First-principles data

r2SCAN+D3(BJ)-ATM run on YZnAsO(11-20) slab [R-3m, No. 166], thickness t = 7.8 Å finished: surface energy per unit area = 1.0 J m⁻²
HSE06 hybrid DFT run on TlInF3(0 1 0) slab [C2/m, No. 12], thickness t = 4.4 Å (remark: doubtful: it includes the strain energy of another functional's geometry) finished: surface energy per unit area = 0.2 J m⁻²
r2SCAN meta-GGA run on CaIrP(1 1 0) slab [I4_1md, No. 109], thickness t = 11.7 Å finished: surface energy per unit area = 1.1 J m⁻²
HSE12s run on Ti2V2C3(0 0 1) slab [C2/m, No. 12], thickness t = 4.9 Å (remark: doubtful: it includes the strain energy of another functional's geometry) finished: surface energy per unit area = 2.7 J m⁻²
r2SCAN meta-GGA run on NaIBr2 [P63/mmc], (11-20) surface, 6.9 Å film finished: surface energy per unit area = 0.1 J m⁻²
r2SCAN+SOC run on epsilon-ditungsten carbide(11-20) slab, thickness t = 10.4 Å (remark: doubtful: it includes the strain energy of another functional's geometry) finished: surface energy per unit area = 3.4 J m⁻²
N12-SX run on TiZn3 [P63/mmc], (0001) surface, 6.4 Å film (remark: doubtful: it includes the strain energy of another functional's geometry) finished: surface energy per unit area = 1.7 J m⁻²
DFT (PBEsol) run on Ag4In [R-3m], (10-11) surface, 7.7 Å film finished: surface energy per unit area = 0.8 J m⁻²
DFT-LDA run on Sn2HgBi2(0 0 1) slab [P-1, No. 2], thickness t = 23.0 Å finished: surface energy per unit area = 0.6 J m⁻²
SG4 run on CaY2Cu6(10-10) slab [P6/mmm, No. 191], thickness t = 12.5 Å (remark: doubtful: it includes the strain energy of another functional's geometry) finished: surface energy per unit area = 1.4 J m⁻²
DFT (PBEsol) run on NaAgC2 [P4/mmm], (110) surface, 13.1 Å film finished: surface energy per unit area = 0.2 J m⁻²
DFT (PBEsol) run on Pt3Au2Cu4 [C2/m], (100) surface, 12.0 Å film finished: surface energy per unit area = 1.9 J m⁻²
MACE-MPA-0 (machine-learned potential) run on Ga5Al7 [C2/m], (100) surface, 19.7 Å film finished: surface energy per unit area = 0.6 J m⁻²
r2SCAN meta-GGA run on SrPd2Si2(1 0 0) slab [I4/mmm, No. 139], thickness t = 10.7 Å finished: surface energy per unit area = 1.1 J m⁻²
HSEsol run on PdAu4Ag4(0 0 1) slab [I4/mmm, No. 139], thickness t = 8.0 Å (remark: doubtful: it includes the strain energy of another functional's geometry) finished: surface energy per unit area = 1.2 J m⁻²
PET-OMat-S (machine-learned potential) run on YCu3P2 [C2/m], (001) surface, 19.0 Å film finished: surface energy per unit area = 0.9 J m⁻²